First-principles data

PBEsol on r²SCAN geometries predicts that Sn_i migration in ZrB2 (zirconium boride) in P6/mmm (remark: not checked against measurements; a lower path may be missing) has a migration barrier (within the (001) plane) of 3.79 eV, a upper bound on the migration barrier (in all three dimensions) of 6.26 eV and a migration barrier as a true interstitial, never resting on a host atom's site of 1.97 eV.
RPBE on r²SCAN geometries gives Ni vacancy (Va_Ni) diffusion in Ni3Si (trinickel silicide) in Pm-3m (self-diffusion) (remark: not checked against measurements; an upper bound; activation energies built on it missed their lab check) a migration barrier (in all three dimensions) of 0.95 eV.
RPBE predicts that diffusion of the pair of substitutional Al and a vacancy on Ta sites along the (0001) twin boundary in WC-type TaN (remark: not checked against measurements) has a migration barrier (along [11-20]) of 3.26 eV and a migration barrier (along [-1100]) of 3.26 eV.
DFT-PBEsol predicts that diffusion of the interstitial H along the Σ5 (310)[001] symmetric tilt grain boundary in diamond-cubic Si (charge -1) (remark: not checked against measurements; no finite-size charge correction; a filled level lies in the conduction band, so the defect's own charge may not be the cell's) has a migration barrier (along [1-30]) of 0.84 eV and a migration barrier in the easiest direction minus the bulk's of 0.06 eV.
RPBE predicts that diffusion of the pair of substitutional Pt and a vacancy on Ni sites along the Σ5 (310)[001] symmetric tilt grain boundary in CsCl-type NiAl (remark: not checked against measurements; a lower path may exist) has a migration barrier (along [001]) of 1.51 eV.
hybrid DFT (HSE06) predicts that As_i migration in sinoite (disilicon dinitride oxide) (path: the lowest for long-range travel along one line, charge +1) (remark: a change of spin could lower the barrier; not checked against measurements) has a migration barrier of 0.70 eV.
DFT (r2SCAN) gives Ta diffusion via vacancies in Ti3SiC2 (titanium carbosilicide) in P63/mmc (starting from Ta on Si's site and a vacancy of Si, whose lowest pair has Ta moved to Ti's site) (remark: not checked against measurements; activation energies built on it missed their lab check) a migration barrier (within the (001) plane) of 1.23 eV and a top of the highest hop in which the guest moves (above the lowest guest-vacancy pair) of 1.23 eV.
DFT (r2SCAN) gives diffusion of the pair of substitutional P and a vacancy on Ti sites in bulk C54 TiSi2 (remark: not checked against measurements; the defect's lowest form includes an antisite, and might come apart; a path might leave an antisite behind) a migration barrier of 2.38 eV.
PBEsol on r²SCAN geometries predicts that Pd diffusion via vacancies in OsAl in Pm-3m (on Os's site, paired with a vacancy of Os) (remark: not checked against measurements; an upper bound; activation energies built on it missed their lab check) has a migration barrier (in all three dimensions) of 3.13 eV and a top of the highest hop in which the guest moves (above the lowest guest-vacancy pair) of 2.26 eV.
optB86b-vdW on r²SCAN geometries gives Cr diffusion via vacancies in NbC (columbium carbide) in Fm-3m (on Nb's site, paired with a vacancy of Nb) (remark: not checked against measurements; activation energies built on it missed their lab check) a migration barrier (in all three dimensions) of 4.49 eV and a top of the highest hop in which the guest moves (above the lowest guest-vacancy pair) of 3.10 eV.
DFT (r2SCAN) predicts that Ga_i migration in θ-aluminum(III) oxide (path: the lowest for long-range travel along one line, charge +3) (remark: not checked against measurements) has a migration barrier of 0.68 eV.
RPBE on r²SCAN geometries predicts that Ni migration by the vacancy mechanism in RuSi in Pm-3m (on Ru's site, paired with a vacancy of Ru) (remark: not checked against measurements; an upper bound; activation energies built on it missed their lab check) has a migration barrier (in all three dimensions) of 3.31 eV and a top of the highest hop in which the guest moves (above the lowest guest-vacancy pair) of 1.95 eV.